Computed values

| compound | symmetry | method | valence-band separation E_v1 − E_v2 [eV] |
|---|---|---|---|
| Rb2VSeS2 | C2/m | r2SCAN+rVV10 | 1.09 |
| TlAg2AsO4 | I-42m | r2SCAN | 0.69 |
| C9H9F3N4O4 | P-1 | r2SCAN+rVV10 | 0.06 |
| C15H20Cl2NRh | P21/m | r2SCAN+rVV10 | 0.00 |
| Rb2LuCuCl6 | Fm-3m | r2SCAN+rVV10 | 0.00 |
| C17H12O5 | P21 | r2SCAN+rVV10 | 0.00 |
| Na3O(NO2) | I4cm | r2SCAN | 0.00 |
| C15H13F | Cc | r2SCAN+rVV10 | 0.00 |
| RbAlP2S7 | C2 | r2SCAN+rVV10 | 0.12 |
| C12H8N4O | Fdd2 | r2SCAN+rVV10 | 0.00 |
| C4HN7O3 | P21/c | r2SCAN+rVV10 | 0.00 |
| C15H12ClN5O | P21 | r2SCAN+rVV10 | 0.00 |
| KY(TeO3)2 | Pnma | r2SCAN | 0.24 |
| C7H3ClN4 | P21/c | r2SCAN+rVV10 | 0.00 |
| Y3ScS6 | R-3 | r2SCAN | 0.00 |
| AgSbH2Cl8 | C2/m | r2SCAN+rVV10 | 0.34 |
| CdIn4As4Se | R3m | r2SCAN+rVV10 | 0.00 |
| Ag2TeSeS2 | Cc | r2SCAN+rVV10 | 0.02 |
| apatite-type barium chloroarsenate | - | r2SCAN | 0.00 |
| Sr2MgWO6 | P21/c | r2SCAN | 0.00 |
| C14H8N2S2 | P21/c | r2SCAN+rVV10 | 0.08 |
| Cs2In2As2O7 | Imm2 | r2SCAN | 0.07 |
| TlGaCr2O8 | P-3m1 | r2SCAN | 0.08 |
| C13H12N2O2 | P-1 | r2SCAN+rVV10 | 0.01 |